Calculated properties

Calculations on a (001)-oriented surface of intermetallic TiTa6W5 (Immm, orthorhombic) (slab thickness = 6.8 Å) with EAM (force field) yield a surface energy σ of 2.29 J/m2.

With LAK, we obtain for Ag2GeS2Te (Cmc21, orthorhombic) (remark: doubtful: it includes the strain energy of another functional's geometry) a formation energy per atom of -0.29 eV atom⁻¹.

With DFT (r2SCAN), we obtain for a (110)-oriented surface of La5NS4 (I4/mmm, tetragonal) (slab thickness = 5.7 Å) a work function φ of 2.04 eV.

Calculations on the (010) surface of YTaN2O (Pmc21) (18.4 Å film) with DFT-LDA (remark: doubtful: it includes the strain energy of another functional's geometry) yield a surface energy σ of 1.07 J/m2.